Computed values

Measurements on BeTe (F-43m) find a band gap of 2.8 eV. beryllium telluride (BeTe) (space group P4₂/mnm, no. 136) was studied in HSE06, where its calculated E_g equals 2.63 eV.

Within HSE06, Tl2BiSc5Te10 (space group C2/m) is found to have a calculated E_g of 1.07 eV.

Experimentally, WO3 (monoclinic, P21/c) has a band gap of 2.8 eV. tungsten(VI) oxide (WO₃) (space group Aea2, no. 41) was studied in HSE06, where its calculated E_g equals 3.20 eV.

CsBi(CO3)2 (space group P21) was studied in HSE06, where its calculated E_g equals 5.58 eV.

cesium germanium trichloride (CsGeCl₃) (space group P2₁/c, no. 14) was studied in r2SCAN+rVV10, where its calculated E_g equals 3.63 eV.

Within HSE06, NaHTe (space group P2₁/m, no. 11) is found to have a calculated E_g of 2.86 eV.

lanthanum nitride (LaN) (space group R3m, no. 160) was studied in r2SCAN, where its calculated E_g equals 1.06 eV.

MgTe2 (space group Pnnm) was studied in HSEsol, where its calculated E_g equals 1.40 eV.